First-principles data

diamond-cubic Ge [Fd-3m], P on Ge's site next to interstitial F, at the measured lattice, charge 0; r²SCAN (remark: such values missed their lab check; one k-point can split like atoms by about 0.3 eV); defect-induced change in the 2p binding energy of one germanium atom 0.3 Å from the center of the defect (initial-state model, relative to the perfect crystal) 0.26 eV; initial-state Ge 2p core-level binding-energy shift relative to the perfect crystal, averaged over 3 atoms 2.5 Å from the defect center -0.12 eV; initial-state Ge 2p core-level binding-energy shift relative to the perfect crystal, averaged over 3 atoms 3.9 Å from the defect center 0.42 eV; initial-state Ge 2p core-level binding-energy shift relative to the perfect crystal, averaged over 3 atoms 4.1 Å from the defect center -0.10 eV; defect-induced change in the 2p binding energy of one germanium atom 4.6 Å from the center of the defect (initial-state model, relative to the perfect crystal) 0.09 eV; initial-state Ge 2p core-level binding-energy shift relative to the perfect crystal, averaged over 3 atoms 4.8 Å from the defect center -0.13 eV